With MS-PBEl, we obtain for PbCu3 (Pmmn) a density of states N(E) averaged over approximately EF ± 0.2 eV of 0.290 states/eV per atom.

With HSE06, we obtain for In2CaSiO6 (Cc) a ρ of 4.972 g/cm^3, an average nearest-neighbor distance of 1.891 Å, an a-axis length of 10.76 Å, a unit-cell parameter b of 9.178 Å, a cell length c of 5.590 Å and a lattice angle β of the conventional cell of 107.7 deg.

With r²SCAN+D3(BJ)-ATM+SOC, we obtain for AgSb2Br12 (P-1) (remark: doubtful: it includes the strain energy of another functional's geometry) a formation energy from the elements of -0.6 eV/atom.

With rev-vdW-DF2, we obtain for NbMoS4 (P-6m2) an optical reflectance for 589 nm light of 36.86 %, a real part of the complex refractive index at 589 nm of 3.998, a k at 589 nm of 0.591, a real part of the complex refractive index at 193 nm of 1.538 and a k at 193 nm of 2.267.

With PBEsol+U, we obtain for UB2C (Pmma) a density of states N(E) averaged over approximately EF ± 0.2 eV of 1.059 states/eV per atom.

Calculations on TlMoO4 (Cmmm) with r²SCAN yield a ρ of 7.832 g/cm^3, an average nearest-neighbor distance of 1.990 Å, an a-axis length of 6.869 Å, a unit-cell parameter b of 6.922 Å, a cell length c of 3.249 Å and a mean bond length between the Tl site and its 6 nearest neighbours of 2.244 Å.

Calculations on Ta2CaKO6 (Cmmm) with PBEsol yield a calculated energy gap of 0.0 eV.

With LDA, we obtain for AlCo7 (Fm-3m) a density of states N(E) averaged over approximately EF ± 0.2 eV of 1.501 states/eV per atom, a spin polarisation near the Fermi level of -45.81 % and a largest atomic spin magnetic moment of 1.328 Bohr magnetons.

With LDA, we obtain for C6H12AgN2O8 (P-1) ((001) biaxial strain, ε = +2.4%) a density of states N(E) averaged over approximately EF ± 0.4 eV of 0.097 states/eV per atom.

When CaO2 (I4/mmm) is measured, the formation enthalpy is -659.4 kJ/mol (298 K). Calculations on CaO2 (C2/c) with HSE06 yield a formation energy from the elements of -2.0 eV/atom.

With PET-OMat-S (machine-learned potential), we obtain for AuAgNa2Te2 (P-6m2) a compression modulus of 29 GPa.

Calculations on TaBiCa2O6 (C2/m) with PBEsol yield a lowest q = 0 optical phonon frequency ν_opt (minus sign if imaginary) of -63.59 1/cm.

Calculations on Zn6MgTe7 (R3m) ((11-20) biaxial strain, ε = +0.75%) with PET-OMat-S (machine-learned potential) yield a total energy per atom referenced to zero strain of 0.776 meV/atom and a mean in-plane stress σ∥ (positive = tensile) of 0.551 GPa.

With HSE06, we obtain for Al4CuAg2 (R3m) ((0001) biaxial strain, ε = -3%) an atomic volume of 15 A^3/atom.

With DD-r²SCANH, we obtain for SnLi2MgS4 (I-42m) a calculated energy gap of 4.1 eV.

With r²SCAN, we obtain for CuMnY2Si4 (Amm2) (lattice fixed to that of La2MnCuSi4) a net magnetization of 0.3 μB/atom.